DFT results

[GGA-PBEsol] anatase-type ZrO2 [I4_1/amd, tetragonal]: CBM effective mass = 0.61 m0